Computed values

BF3 on the hydroxylated (001) facet of monoclinic-phase HfO2 bearing 7.6 bridging OH nm⁻², adsorbed without dissociation, 0.95/nm² | r²SCAN+rVV10 (remark: not checked against measurements) | E_ad (negative values indicate attraction to the surface) -1.92 eV